Computed values

[r2SCAN+D3(BJ)] alpha-ZrNI (space group #59), atomically thin sheet, 2-layer slab: electron affinity = 4.42 eV
[DFT-PBE] Ga2AlAs2Sb (space group #119), (1 0 0) face, 6.3-Å-thick slab: electron affinity = 4.72 eV
[DFT-PBEsol] Zn2SSe (space group P3m1), (11-20) surface, 5.8 Å film: electron affinity = 3.53 eV
[DFT-PBEsol] AlBN2, (11-20) film, about 7 Å thick (on the ordered crystal's own axes), with Ga for the outermost Al: electron affinity = 3.22 eV
[DFT-PBEsol] ilmenite CdTiO3 (space group R-3), (10-11) surface, 8.7 Å film: electron affinity = 3.53 eV
[HSE06@PBE] wurtzite AlN, (10-10) face, 10.8-Å-thick slab: electron affinity = 2.63 eV; vs expt.: AlN (P63mc): electron affinity = 1.9 eV
[r2SCAN+rVV10] Hf2SSe2Te (space group #6), atomically thin sheet, number of layers: 1: electron affinity = 4.84 eV
[HSE06@PBE] Sn3Ge5S3Se5 (space group #6), atomically thin sheet, 2-layer slab (remark: doubtful): electron affinity = 3.85 eV
[hybrid DFT (HSE06)] Janus SnSSe (space group #156), atomically thin sheet, 3-layer slab (remark: doubtful): electron affinity = 4.88 eV
[optB88-vdW] AuGaTe2 (space group #156), (11-20) face, 8.8-Å-thick slab: electron affinity = 4.30 eV
[PBE+D3(BJ)] W3MoS7Te (space group #8), atomically thin sheet, 2-layer slab (remark: doubtful): electron affinity = 3.53 eV
[DFT (LDA)] MgCdTe2 (space group #122), (1 1 0) face, 11.4-Å-thick slab: electron affinity = 3.97 eV